Compound & Space group & Case & Theory & Remark & E_surf [J/m²] \\
\hline
Rh2HfGe & I4/mmm & (114) surface & r2SCAN & - & 1.84 \\
Cd₂Te₄Ti (100) surface & #82 & - & r2SCAN+rVV10 & - & 0.35 \\
AlFe₃ (110) surface & #123 & - & r2SCAN & - & 2.15 \\
S₂Sn (100) surface & #72 & - & r2SCAN+rVV10 & - & 0.14 \\
Bi₂GaSbZr₂ (001) surface & #115 & - & r2SCAN & - & 0.62 \\
Ge₂NiPt (111) surface & #31 & non-spin-polarized & r2SCAN & - & 1.26 \\
Be₂GaN₄P (110) surface & #121 & - & r2SCAN & may be polar & 3.04 \\
Bi₈In₃IrO₂₈SbTa₃ (100) surface & #1 & - & r2SCAN & perhaps lowered by a distortion & 0.91 \\
HfO₄Sn (110) surface & #13 & - & r2SCAN & - & 1.49 \\
orthorhombic Ba₂In₂O₅ (110) surface & - & - & r2SCAN & may be polar & 1.28 \\
Al₄Fe₃Mn (101) surface & #139 & - & r2SCAN & - & 1.71 \\
AlCdO₂ (0001) surface & #166 & - & r2SCAN+U & - & 0.29 \\
Be₇Co₄SiTi₃ (10-14) surface & #166 & - & r2SCAN & - & 2.35 \\
H₄MnO₈P₂ (100) surface & #15 & - & r2SCAN+U+rVV10 & - & 0.17 \\
F₁₅H₁₂In₂MgN₃Zn₄ (100) surface & #5 & - & r2SCAN & - & 0.44 \\
CuLa₁₅O₂₄ (211) surface & #87 & - & r2SCAN & - & 1.01 \\
AuI₂La (101) surface & #12 & - & r2SCAN+rVV10 & perhaps lowered by a distortion & 0.27 \\
GaInSc₆ (0001) surface & #187 & - & r2SCAN & - & 1.28 \\
Si₂VZr₂ (201) surface & #127 & - & r2SCAN & - & 1.95 \\
Pd5Tl3 & Cmcm & (310) surface & r2SCAN & - & 0.99 \\
Ir₂PRu₂Si₃ (100) surface & #14 & - & r2SCAN & - & 1.74 \\
HgMoTi₂ (210) surface & #225 & - & r2SCAN+rVV10 & - & 2.38 \\
BiOY₂ (211) surface & #129 & - & r2SCAN & - & 0.87 \\
Br₂CdCl₃Tl₃ (110) surface & #12 & - & r2SCAN+rVV10 & - & 0.32 \\